Calculated properties

trigonal Mg2STe [P3m1], +1.2% biaxial strain parallel to (11-20) by DFT-PBE → strain normal to the (11-20) plane -1.092 %
wurtzite AlSb, +0.5% biaxial strain parallel to (11-20) by DFT-PBE → strain normal to the (11-20) plane -0.298 %
rhombohedral Al2PAs [R3m], +1.5% biaxial strain parallel to (11-20) by DFT-PBEsol → strain normal to the (11-20) plane -0.906 %
18H-SiC, -2% biaxial strain parallel to (11-20) by DFT-PBEsol → strain normal to the (11-20) plane 0.798 %
rhombohedral LaAlO3 [R-3c], +2% biaxial strain parallel to (11-20) by DFT (LDA) → strain normal to the (11-20) plane -1.329 %
rhombohedral CdZnO2 [R3m], -1% biaxial strain parallel to (11-20) by DFT-PBE → strain normal to the (11-20) plane 1.157 %
trigonal Cs2CuScCl6 [P-3m1], -0.5% biaxial strain parallel to (11-20) by DFT-PBEsol → strain normal to the (11-20) plane 0.359 %
trigonal In2PSb [P3m1], -0.5% biaxial strain parallel to (11-20) by DFT-PBEsol → strain normal to the (11-20) plane 0.416 %
wurtzite CdSe [P63mc], -1.6% biaxial strain in the (11-20) plane by DFT-PBEsol → strain normal to the (11-20) plane 1.890 %
trigonal CrTiNbN3 [P3m1], -2% biaxial strain parallel to (11-20) by DFT-PBEsol → strain normal to the (11-20) plane 1.477 %
wurtzite CdTe [P63mc], +1% biaxial strain in the (11-20) plane by DFT-PBEsol → strain normal to the (11-20) plane -0.980 %
trigonal Al2NP [P3m1], +2% biaxial strain parallel to (11-20) by DFT-PBE → strain normal to the (11-20) plane -1.475 %
trigonal WMoN2 [P-3m1], -1% biaxial strain parallel to (11-20) by DFT-PBEsol → strain normal to the (11-20) plane 0.793 %
trigonal Hf2Si3C5 [P3m1], +3% biaxial strain parallel to (11-20) by DFT-PBEsol → strain normal to the (11-20) plane -1.524 %
AgYO2 [P63/mmc], -1% biaxial strain in the (11-20) plane by DFT-PBEsol → strain normal to the (11-20) plane 0.854 %
2H-CuInO2 [P63/mmc], +0.8% biaxial strain parallel to (11-20) by DFT-PBEsol → strain normal to the (11-20) plane -0.824 %
trigonal Ta4CN [P312], +1.6% biaxial strain parallel to (11-20) by DFT-PBEsol → strain normal to the (11-20) plane -1.355 %
hexagonal Fe2CoNi [P-6m2], +2% biaxial strain parallel to (11-20) by DFT-PBEsol → strain normal to the (11-20) plane -1.635 %
trigonal Zn3S2Se [P3m1], -2.4% biaxial strain parallel to (11-20) by DFT-PBE → strain normal to the (11-20) plane 1.844 %
hexagonal Nb5Si3 [P63/mcm], -1% biaxial strain parallel to (11-20) by DFT-PBEsol → strain normal to the (11-20) plane 0.760 %
wurtzite ZnS [P63mc], -3.6% biaxial strain in the (11-20) plane by DFT-PBE → strain normal to the (11-20) plane 3.302 %
SiGe [P63mc], -3% biaxial strain in the (11-20) plane by DFT-PBEsol → strain normal to the (11-20) plane 1.953 %
rhombohedral Pb2HfZrO6 [R3m], +1.2% biaxial strain parallel to (11-20) by DFT-PBE → strain normal to the (11-20) plane -0.878 %
trigonal Ga2AlP3 [P3m1], +0.5% biaxial strain parallel to (11-20) by DFT-PBE → strain normal to the (11-20) plane -0.263 %